- Mo (Im-3m), Mg-O pair (Mg on Mo's site and interstitial O), 108-site supercell, 2.20 Å apart, sharing 4 host neighbours, O beside 5 Mo: PBEsol on rescaled r²SCAN geometries (remark: not checked against measurements; the interaction reaches far, so further shells and periodic images may matter) binding energy (positive if they attract) 0.759 eV
- monoclinic hafnium dioxide (P2$_1$/c), tantalum–yttrium defect pair ($\mathrm{Ta_{Hf}}$–$\mathrm{Y_{Hf}}$), charge state +1, total spin 1/2, approximate point group C1: PBEsol on HSE06 geometries net spin on all the Hf atoms -0.04 electrons, net spin on all the O atoms 1.05 electrons, net spin on all the Ta atoms 0.00 electrons, net spin on all the Y atoms 0.00 electrons
- Ru diffusion along the coincidence interface of Cu(111) with Ti-terminated TiN(111), matched at 4:3 surface cells, rotated by 30°, TiN strained by -2.4% and -2.4%: RPBE (remark: the same calculation in r2SCAN missed its lab check; an idealized interface) energy of the substitutional Ru above the most stable state of Ru there 0.00 eV, energy of the pair of substitutional Ru and a vacancy on Cu sites above the most stable state of Ru there 0.92 eV
- diamond-cubic germanium, carbon–tin defect pair ($\mathrm{C_{Ge}}$–$\mathrm{Sn_{Ge}}$), ground-state structure at each charge state q: HSE06 lowest principal value of the elastic dipole (positive if it expands the crystal) (charge 0) -8.3 eV, middle principal value of the elastic dipole (positive if it expands the crystal) (charge 0) -8.3 eV, highest principal value of the elastic dipole (positive if it expands the crystal) (charge 0) -7.1 eV
- the reaction SiBr2N(CH3)2* → N(CH3)2* + SiBr2* on Si-terminated Mo5Si3(110): harmonic transition-state theory on r²SCAN+rVV10//rev-vdW-DF2 (remark: the same calculation in rev-vdW-DF2 missed its lab check on barriers) log10 of the forward rate constant in s⁻¹ (200 °C) 7.6, log10 of the forward rate constant in s⁻¹ (300 °C) 8.7, log10 of the forward rate constant in s⁻¹ (400 °C) 9.5, log10 of the backward rate constant in s⁻¹ (300 °C, per site at unit coverages) 2.6
- tetragonal strontium titanium oxide (I4/mcm), mercury-on-titanium substitution ($\mathrm{Hg_{Ti}}$), charge -1, spin 1/2, about C1 symmetry, nucleus: Sr with 11 O at 2.54 to 2.91 Å, 3.41 Å from the atom with the most spin, mean of 2 alike: HSE06 (remark: this charge is never the stable one; some of the distortion may be the host's own) quadrupole coupling eQVzz/h of ⁸⁷Sr -14.3 MHz, field-gradient asymmetry η 0.43, net spin on the atom (in its Voronoi cell) -0.002 electrons, net s spin on the atom (in its PAW sphere) -0.001 electrons, net d spin on the atom (in its PAW sphere) -0.001 electrons
- a-InZnO (In:Zn = 1:3), O atom (neighbours Zn at 1.92 Å (which has 4 O), Zn at 1.93 Å (4 O), In at 2.06 Å (5 O), Zn at 2.32 Å (4 O); 3.52 Å from the defect) at an O vacancy (charge +2; the missing O was bonded to 2 In and 1 Zn; nearest metals In at 2.4 Å, In at 2.4 Å, Zn at 2.7 Å, Zn at 3.0 Å and Zn at 3.4 Å): LAK ΔSCF on r²SCAN geometries (remark: not checked against measurements; a learned potential made the glass; without the cell's charged background, about 0.2 eV higher per unit of positive charge) core-level O 1s binding-energy shift (relative to its element's mean in the defect-free film) 0.00 eV
- amorphous SiO$_2$ slab bearing 1.4 free OH groups per square nanometer, one impact of a neutral 50 eV Ar atom, incident along the normal, aimed at a point 0.1 Å from the highest Si atom, on a line that passes 1.28 Å from O at the top and 1.96 Å from H 0.1 Å above the top, slab at 0 K, at the moment of the greatest force on the projectile: RPBE on r²SCAN geometries (remark: not checked against measurements; one trajectory, not a mean; a learned potential made the glass) potential energy (relative to the slab at rest and the projectile far away) 24.65 eV
- wurtzite aluminum nitride, magnesium–yttrium defect pair ($\mathrm{Mg_{Al}}$–$\mathrm{Y_{Al}}$), charge 0, spin 1/2, about Cs symmetry, nucleus: Y with 5 N at 2.14 to 2.81 Å, part of the defect, 2.17 Å from the atom with the most spin: PBEsol on HSE06 geometries (remark: the isotropic part lacks core polarization) isotropic ⁸⁹Y hyperfine coupling a 2.16 MHz, axial ⁸⁹Y hyperfine coupling b (A∥ = a + 2b) -11.4 MHz
- a-InZnO (In:Zn = 1:2), In atom (with a share of the trapped electrons; neighbours O at 2.08, 2.14 and 2.24 Å; nearest metal Zn at 2.46 Å; 3.08 Å from the defect) at an O vacancy holding one H (charge -1; as H on metal; the missing O was bonded to 3 Zn; nearest metals Zn at 1.7 Å, Zn at 1.7 Å, Zn at 2.8 Å, Zn at 3.1 Å and In at 3.1 Å): r2SCAN (remark: such values missed their lab check, which had only other elements; a learned potential made the glass; it may ionize in a larger cell; metals trap two of the electrons, and in HSE06 such forms are almost never as stable as charge +1; includes a lasting rearrangement of the glass) quadrupole coupling C_Q of ¹¹⁵In -351 MHz, field-gradient asymmetry η 0.53
- aqueous Ti-O scission with HF$_2$⁻ as the etching species (Ti(OH)$_3$-OTi(OH)$_3$ cluster for TiO$_2$), no added explicit water, 1 mol L⁻¹ etchant, pathway initiated by coordination of the incoming group at the metal: LC-ωPBE-D3(BJ)/SMD//B3LYP-D4 (remark: this method missed its lab check; includes the metal's uptake of water; the metal may hold too few waters; with so few waters the separated reactants lie too high, so the etchant seems too reactive; forms with a further bridge, which can be much lower, were left out) Gibbs energy of the reactant complex relative to the separated reactants (25 °C) -5.9 kJ/mol, Gibbs energy of the first transition state relative to the separated reactants (Ti-F forms and H transfer, 25 °C) 6.2 kJ/mol, Gibbs energy of the first intermediate relative to the separated reactants (with the bond whole and a new group other than water on the metal, 25 °C) -31.1 kJ/mol, Gibbs energy of the second transition state relative to the separated reactants (Ti-F forms, 25 °C) -10.6 kJ/mol, Gibbs energy of the second intermediate relative to the separated reactants (with the bond whole and a new group other than water on the metal, 25 °C) -60.8 kJ/mol, Gibbs energy of the third transition state relative to the separated reactants (Ti-O breaks, 25 °C) -17.1 kJ/mol
- the aqueous cleavage of the Si-Cl bond of Si(SiH3)3-Cl (a cluster model of silicon after a halogen's etch) by OH⁻, 4 further explicit waters, etchant at 1 mol/L, associative path: LC-ωPBE-D3(BJ)/SMD//B3LYP-D4 (remark: this method missed its lab check; no saddle was found, so a constrained structure stands in for it) Gibbs energy of the first transition state relative to the separated reactants (Si-O forms, 25 °C) 33.3 kJ/mol
- a-GaZnO (Ga:Zn = 1:5), Zn atom (bonded to 4 O at 1.91 to 2.03 Å), defect-free, melt-quenched sample 7: HSE06 on r²SCAN geometries (remark: such values missed their lab check; a learned potential made the glass) quadrupole coupling C_Q of ⁶⁷Zn -18.6 MHz
- the aqueous cleavage of the Si-N bond of Si(OH)3-NHSi(NH2)3 (a cluster model of silicon nitride) by HF2⁻, 3 further explicit waters, etchant at 1 mol/L, associative path: LC-ωPBE-D3(BJ)/SMD//B3LYP-D4 (remark: this method missed its lab check; the change with temperature is unreliable; ωB97M-V's Si-N barriers are far below those from measured etch rates) log10 of the Eyring rate per bond in s⁻¹ (80 °C, 1 mol/L of etchant) 2.8
- h-boron nitride (P6$_3$/mmc), vacancy on the boron sublattice ($\mathrm{V_{B}}$), spin magnetic moments of 1 and 0 μB in charge states -2 and -3, respectively, metastable in charge state -2: HISS (remark: an unsure charge correction; such values missed their lab check) relaxation energy (charge -2, from the geometry of charge -3) 1.63 eV, relaxation energy (charge -3, from the geometry of charge -2) 0.70 eV
- bare (110) face of GaAs, surface Ga atom (bonded to 3 As, and to O of the adsorbate; 0.3 Å below the adsorbate-free surface's top heavy atom) beside intact adsorbed AlMe2(OiPr), adsorbate coverage of 0.74 per nm²: r²SCAN on r²SCAN+rVV10 geometries Bader charge of Ga (ground state) 0.92 e, Bader charge of Ga (with the core hole, counting its charge) 0.89 e
- solid Mo(C6H8N)3 (C6H8N has SMILES Cc1ccc(C)[n-]1), molecular crystal, space group P21/c, 8 formula units per primitive cell: rev-vdW-DF2 (remark: this method missed its lab check on differences between like compounds; this functional's sublimation energies depend on the pseudopotentials) static sublimation energy (no vibrations) 126.6 kJ/mol, sublimation enthalpy at 298 K (estimated as the static energy minus 2RT) 121.6 kJ/mol, energy to separate the crystal into unrelaxed molecules 132.6 kJ/mol, energy change of a free molecule on relaxing from its shape in the crystal -6.0 kJ/mol
- fluorinated m-ZrO$_2$($\bar{1}$11) with 18.0 F/nm², ligand transfer F* + AlCl(CH3)2 → Cl* + AlF(CH3)2, which hands Cl to a top Zr atom (originally bonded to 5 F and 3 O; already with 1 Cl in place of as many F), 1.33 nm² surface cell: HSE06-D3(BJ)//r²SCAN+rVV10 (remark: not checked against measurements; the starting surface has a lower form; the surface is metastable, as it has a lower form) adsorption energy before reaction (negative if bound) -1.64 eV, reaction energy (from the separated reactants to the adsorbed products, before desorption) -0.99 eV
- V_O near the a-HfO$_2$/a-In$_2$O$_3$ interface, distance to interface 1 = 5.0 Å, in a-In$_2$O$_3$, In coordination number 4: HSE06 (remark: one site in one model; one charge is only metastable; the defect moves or rebonds away from this site; not converged with the cell's size; a lower structure may be missing; this method missed its lab check; includes rebonding) mass-weighted displacement ΔQ between the charge states (+2/0) 29.5 amu^½ Å
- Si$_{0.5}$Ge$_{0.5}$(100)-(2×1):H surface with one H bonded to each dimer atom, recoil ejection of Si from the surface, kick along the outward normal to the Si atom, which has 3 Si-Ge and 1 Si-Si bonds to the surface and lies 2.69 Å below the highest atom, 1.22 nm² cell at 0 K: r2SCAN mean length of its Si-Ge bonds to the surface (before the kick) 2.40 Å, length of its Si-Si bond to the surface (before the kick) 2.35 Å
- SiH$_3$SiH$_2$SiH$_2$ adsorbed on the Si-terminated TaSi$_2$(10$\bar{1}$2) surface pre-covered by 9.2 Cl nm⁻², surface cell area 1.53 nm²: rev-vdW-DF2 (remark: this method missed its lab check on clean surfaces; the surface itself rearranges; the layer rearranges into a higher form than its reference, and a lower one may exist; the layer has a lower arrangement that the search missed; may include a further rebuilding of the surface; the layer is metastable) formation energy (against SiH4(g) and H2(g)) 0.58 eV
- tetragonal rutile stannic oxide, indium–antimony defect pair ($\mathrm{In_{Sn}}$–$\mathrm{Sb_{Sn}}$), ground-state structure at each charge state q: HSE06 (remark: the supercell may bias an open shell's anisotropy; not checked against measurements) slope of the formation energy with tensile biaxial strain in the (001) plane (charge +1, Fermi level at the valence band top) -26 meV/%, slope of the formation energy with tensile strain under uniaxial stress along [100] (charge +1, Fermi level at the valence band top) -6 meV/%
- the reaction SiH3CH3* → CH3* + SiH3* on Ni/Si-terminated NiSi(010) (axes b < a < c): RPBE//rev-vdW-DF2 activation barrier from the adsorbed reactant 1.10 eV, energy of the transition state relative to the gas-phase reactant 0.92 eV
- a-InGaO (In:Ga = 2:1), Ga atom (bonded to 4 O; to 5 O without the defect; 2.47 Å from the defect) at interstitial H (charge -1; as H on metal; nearest metals In at 1.8 Å, Ga at 2.5 Å, Ga at 2.8 Å, Ga at 2.9 Å and Ga at 3.0 Å): LAK on r²SCAN geometries (remark: such values missed their lab check; a learned potential made the glass; usually not the lowest form at this charge; includes a lasting rearrangement of the glass) quadrupole coupling C_Q of ⁷¹Ga -16.6 MHz